At the DD-PBE0 on HSE06 geometries level, a vacancy–S defect pair (VB–SN) in boron nitride (BN) (F-43m, #216) (charge +1, spin 1/2, about Cs symmetry, nucleus: B with 3 N at 1.53 to 1.55 Å and 1 S at 1.89 Å, 3.08 Å from the atom with the most spin) (remark: may be spin-contaminated) shows a ¹¹B Fermi contact term A_iso of -21.4 MHz, an axial part b of the boron-11 hyperfine tensor (where A∥ = a + 2b) of -4.79 MHz, a ¹¹B nuclear quadrupole coupling eQV_zz/h of 1.11 MHz and a net spin within the atom's Voronoi cell of -0.056 electrons.